compound; symmetry; case; theory; remark; ab-plane electron-phonon resistivity at 300 K [micro-ohm cm]; phonon-limited resistivity along the c axis at 300 K [micro-ohm cm]; electron-phonon coupling parameter; electron MFP at 300 K [nm]; measured
Ca2Pd3Ga; No. 166; -; r2SCAN meta-GGA; -; 20.56; 10.18; 0.292; 10.98; -
Hf2ZrVN4; P-6m2; -; r2SCAN meta-GGA; doubtful; 152.8; 87.28; 1.589; 1.508; -
BaCu2GaS4; No. 121; -; DFT (PBEsol); doubtful; 114.8; 319.5; 0.637; 2.544; -
La2Cu2I; No. 187; -; DFT (PBEsol); -; 62.45; 264.8; 0.568; 2.744; -
Ti4C2AsP; No. 187; lattice parameters set to Ti4C2SbP values; DFT (PBEsol); -; 48.15; 48.73; 0.696; 2.991; -
TaTiSi2C4; P3m1; -; DFT (PBEsol); doubtful; 118.2; 260.0; 0.623; 2.071; -
BaY; P63/mmc; -; DFT (PBEsol); -; 67.03; 113.7; 0.595; 2.282; -
LaScPtSi2; No. 119; -; r2SCAN meta-GGA; -; 31.53; 36.50; 0.159; 12.73; -
TiCu2Ga; No. 194; -; r2SCAN meta-GGA; -; 38.79; 42.74; 0.363; 4.724; -
ordered ScTe0.5S0.5; No. 194; lattice parameters set to Y2TeS values; DFT (PBEsol); doubtful; 47.94; 118.1; 0.183; 8.418; -
ordered W0.625Mo0.375; No. 123; -; r2SCAN meta-GGA; -; 5.600; 6.268; 0.296; 16.23; -
Ti3C2Al; P63/mmc; -; r2SCAN meta-GGA; -; 12.34; 64.53; 0.198; 12.25; resistivity = 34 μΩ cm, resistivity = 99 μΩ cm (ceramic, along c)
ordered Ba0.75Sr0.25; No. 139; -; DFT (PBEsol); -; 77.39; 74.27; 0.344; 4.592; -
Nb4AlC2As; No. 187; -; r2SCAN meta-GGA; -; 19.47; 103.9; 0.459; 6.303; -
Sc2AsSe; No. 166; lattice parameters set to Sc2AsS values; r2SCAN meta-GGA; -; 14.71; 16.38; 0.269; 9.430; -
SrCuIn2Sn; No. 107; lattice parameters set to SrAgIn2Sn values; r2SCAN meta-GGA; -; 10.97; 49.28; 0.221; 20.43; -
NiGaSb; R-3m; -; r2SCAN meta-GGA; -; 15.83; 15.95; 0.452; 8.270; -
Cu3GaS4; No. 121; -; r2SCAN meta-GGA; -; 28.29; 28.03; 0.356; 6.250; -
TiTa2V3N6; No. 156; -; r2SCAN meta-GGA; -; 33.32; 276.7; 0.382; 12.61; -
Cu3GeS4; No. 121; -; r2SCAN meta-GGA; -; 31.43; 31.83; 0.299; 7.567; -
Ba2NiGe; No. 160; lattice parameters set to Ba2PdGe values; r2SCAN meta-GGA; doubtful; 71.20; 413.1; 0.283; 5.316; -
TiPd4; I4/m; on the lattice of TiCu4; r2SCAN meta-GGA; -; 35.88; 33.89; 0.318; 4.886; -
CaMgPd2Si2; P-3m1; -; r2SCAN meta-GGA; -; 12.49; 101.2; 0.576; 7.643; -
CoPdSi4; No. 166; -; r2SCAN meta-GGA; -; 10.77; 17.23; 0.277; 15.66; -